{"formula": "gas-phase oxidative addition of CH4 to the ruthenium complex Ru(cod)(CO)2, yielding RuH(CH3)(cod)(CO)2", "case": "cod: 1,5-cyclooctadiene", "xc": "PBE0-D3(BJ)//ωB97X-D3(BJ)", "remark": "the same calculation in ωB97M-V missed its lab check on transition metals' reaction enthalpies", "enthalpy of reaction at 298 K [kJ mol⁻¹]": 4.1}
{"formula": "the gas-phase abstraction Nb(CH3)3Cl2 + CH3 → Nb(CH2)(CH3)2Cl2 + CH4", "xc": "CCSD(T)//ωB97X-D3(BJ)", "remark": "the same calculation in ωB97M-V missed its lab check on transition metals' reaction enthalpies; a species has a lower, rearranged form", "enthalpy of reaction at 298 K [kJ mol⁻¹]": -30.0}
{"formula": "the gas-phase ligand exchange GeH4 + AlI3 → GeH3I + AlHI2", "xc": "PBE0-D3(BJ)//ωB97X-D3(BJ)", "remark": "not checked against measurements", "enthalpy of reaction at 298 K [kJ mol⁻¹]": 63.9}
{"formula": "gas-phase protolytic release of MeCpH from (MeCp)Rh(chd) by CH3SH, leaving Rh(CH3S)(chd)", "case": "MeCpH: 1-methylcyclopentadiene, chd: 1,3-cyclohexadiene", "xc": "PW6B95-D3(BJ)//ωB97X-D3(BJ)", "remark": "the same calculation in ωB97M-V missed its lab check on transition metals' reaction enthalpies", "enthalpy of reaction at 298 K [kJ mol⁻¹]": 121.2}
{"formula": "gas-phase protolysis Hf(N(CH3)2)3Cp + CH3OH → Hf(N(CH3)2)2(CH3O)Cp + HN(CH3)2", "xc": "PW6B95-D3(BJ)//ωB97X-D3(BJ)", "remark": "the same calculation in ωB97M-V missed its lab check on transition metals' reaction enthalpies", "enthalpy of reaction at 298 K [kJ mol⁻¹]": -70.3}
{"formula": "gas-phase protolysis Ir(EtCp)(CO)2 + CH3OH → Ir(CH3O)(CO)2 + EtCpH", "case": "EtCpH: 1-ethylcyclopentadiene", "xc": "r2SCAN-D4//ωB97X-D3(BJ)", "remark": "the same calculation in ωB97M-V missed its lab check on transition metals' reaction enthalpies", "enthalpy of reaction at 298 K [kJ mol⁻¹]": 135.6}
{"formula": "IrCl(CO)2 + N2O → IrOCl(CO)2 + N2 (O transfer, gas phase)", "xc": "CCSD(T)//ωB97X-D3(BJ)", "remark": "the same calculation in ωB97M-V missed its lab check on transition metals' reaction enthalpies; a ground state's spin is unsure; strong spin-orbit coupling is left out", "enthalpy of reaction at 298 K [kJ mol⁻¹]": -78.0}
{"formula": "gas-phase abstraction from Al(C2H5)3 by atomic fluorine to form Al(CH3CH)(C2H5)2 and HF", "xc": "CCSD(T)//ωB97X-D3(BJ)", "enthalpy of reaction at 298 K [kJ mol⁻¹]": -180.2}
{"formula": "gas-phase ligand exchange between WOF4 and GeH4 to form WH(O)F3 and GeH3F", "xc": "PW6B95-D3(BJ)//ωB97X-D3(BJ)", "remark": "not checked against measurements", "enthalpy of reaction at 298 K [kJ mol⁻¹]": 78.3}
{"formula": "GeH2(OCH3)2 + CH3OH → GeH(OCH3)3 + H2 (gas-phase protonolysis)", "xc": "ωB97M-V//ωB97X-D3(BJ)", "enthalpy of reaction at 298 K [kJ mol⁻¹]": -37.4, "ΔG of reaction at 100 °C and 1 bar [kJ mol⁻¹]": -22.6, "ΔG of reaction at 200 °C and 1 bar [kJ mol⁻¹]": -18.5, "ΔG of reaction at 300 °C and 1 bar [kJ mol⁻¹]": -14.5, "ΔG of reaction at 400 °C and 1 bar [kJ mol⁻¹]": -10.8}
{"formula": "the gas-phase addition WO2Cl2 + SiCl(CH3)3 → WO(Si(CH3)3(O))Cl3", "xc": "r2SCAN-D4//ωB97X-D3(BJ)", "remark": "not checked against measurements", "enthalpy of reaction at 298 K [kJ mol⁻¹]": -72.2}
{"formula": "the gas-phase ligand exchange ReF6 + SiH2I2 → ReF5I + SiH2FI", "xc": "CCSD(T)//ωB97X-D3(BJ)", "remark": "not checked against measurements; strong spin-orbit coupling is left out", "enthalpy of reaction at 298 K [kJ mol⁻¹]": -59.0}
{"formula": "gas-phase abstraction reaction of SiH2I2 with SiCl3 to give SiH2I and SiCl3I", "xc": "PW6B95-D3(BJ)//ωB97X-D3(BJ)", "enthalpy of reaction at 298 K [kJ mol⁻¹]": 1.2}
{"formula": "vapor-phase protolysis Si(CH3)3(N(CH3)2) + PH3 -> CH3Si(CH3)2PH2 + HN(CH3)2", "xc": "ωB97M-V//ωB97X-D3(BJ)", "enthalpy of reaction at 298 K [kJ mol⁻¹]": 40.4, "ΔG of reaction at 100 °C and 1 bar [kJ mol⁻¹]": 32.3, "ΔG of reaction at 200 °C and 1 bar [kJ mol⁻¹]": 29.7, "ΔG of reaction at 300 °C and 1 bar [kJ mol⁻¹]": 26.9, "ΔG of reaction at 400 °C and 1 bar [kJ mol⁻¹]": 24.2}
{"formula": "the gas-phase reaction Ru(cyclo[CHCHCHCHN])(EtCp) + Si(O)(OSiH3)3 → Ru(cyclo[C(CHCH3)CHCHCHCH])(cyclo[CHCHCHCHN]) + Si(OH)(OSiH3)3", "case": "second reactant: a molecular model of a non-bridging oxygen, which is an Si-O radical; surface modeled: silica", "xc": "r2SCAN-D4//ωB97X-D3(BJ)", "remark": "not checked against measurements", "enthalpy of reaction at 298 K [kJ mol⁻¹]": -137.5}
{"formula": "gas-phase protolysis TiCp(OH)Cl2 + H2O → TiCp(OH)2Cl + HCl", "xc": "PW6B95-D3(BJ)//ωB97X-D3(BJ)", "remark": "the same calculation in ωB97M-V missed its lab check on transition metals' reaction enthalpies", "enthalpy of reaction at 298 K [kJ mol⁻¹]": 34.6}
{"formula": "gas-phase ligand exchange Pt(acac)2 + Al(CH3)2Cl → Pt(acac)Cl + Al(acac)(CH3)2", "case": "acac: acetylacetonate", "xc": "r2SCAN-D4//ωB97X-D3(BJ)", "remark": "not checked against measurements", "enthalpy of reaction at 298 K [kJ mol⁻¹]": 36.5}
{"formula": "gas-phase reaction Hf(CH3)2Cp2 + SiCl(OSiH3)3 → Hf(CH3)2CpCl + Si(OSiH3)3(cyclo[CHCHCHCHCH])", "case": "second reactant: a molecular model of a chloride; surface modeled: silica", "xc": "r2SCAN-D4//ωB97X-D3(BJ)", "remark": "not checked against measurements", "enthalpy of reaction at 298 K [kJ mol⁻¹]": 47.1}
{"formula": "the gas-phase protolysis TaCl5 + CH3C(O)OH → Ta(CH3C(O)O)Cl4 + HCl", "xc": "ωB97M-V//ωB97X-D3(BJ)", "remark": "this method missed its lab check on transition metals' reaction enthalpies", "enthalpy of reaction at 298 K [kJ mol⁻¹]": -44.4, "ΔG of reaction at 100 °C and 1 bar [kJ mol⁻¹]": -33.4, "ΔG of reaction at 200 °C and 1 bar [kJ mol⁻¹]": -30.4, "ΔG of reaction at 300 °C and 1 bar [kJ mol⁻¹]": -27.5, "ΔG of reaction at 400 °C and 1 bar [kJ mol⁻¹]": -24.7}
{"formula": "vapor-phase conversion of Co(CO)3 into CoCl2(CO)3 via Cl2 oxidative addition", "xc": "PW6B95-D3(BJ)//ωB97X-D3(BJ)", "remark": "the same calculation in ωB97M-V missed its lab check on transition metals' reaction enthalpies; the path may end in a higher isomer of the product", "enthalpy of reaction at 298 K [kJ mol⁻¹]": -281.7}
{"formula": "gas-phase ligand exchange ScCp2Cl + GeH4 → ScHCp2 + GeH3Cl", "xc": "r2SCAN-D4//ωB97X-D3(BJ)", "remark": "not checked against measurements", "enthalpy of reaction at 298 K [kJ mol⁻¹]": 156.5}
{"formula": "the gas-phase abstraction Rh(EtCp)(CO)2 + NH2 → Rh(cyclo[C(CH2CH2)CHCHCHCH])(CO)2 + NH3", "xc": "r2SCAN-D4//ωB97X-D3(BJ)", "remark": "the same calculation in ωB97M-V missed its lab check on transition metals' reaction enthalpies", "enthalpy of reaction at 298 K [kJ mol⁻¹]": -27.6}
{"formula": "gas-phase ligand exchange between ScH2Br and AlH3 to form ScH3 and AlH2Br", "xc": "CCSD(T)//ωB97X-D3(BJ)", "remark": "not checked against measurements", "enthalpy of reaction at 298 K [kJ mol⁻¹]": 74.4}
{"formula": "the gas-phase oxygen transfer RhH(CO)3 + N2O → RhH(O)(CO)3 + N2", "xc": "ωB97M-V//ωB97X-D3(BJ)", "remark": "this method missed its lab check on transition metals' reaction enthalpies; a species has a lower, rearranged form", "enthalpy of reaction at 298 K [kJ mol⁻¹]": -1.2, "ΔG of reaction at 100 °C and 1 bar [kJ mol⁻¹]": -2.0, "ΔG of reaction at 200 °C and 1 bar [kJ mol⁻¹]": -2.2, "ΔG of reaction at 300 °C and 1 bar [kJ mol⁻¹]": -2.5, "ΔG of reaction at 400 °C and 1 bar [kJ mol⁻¹]": -2.7}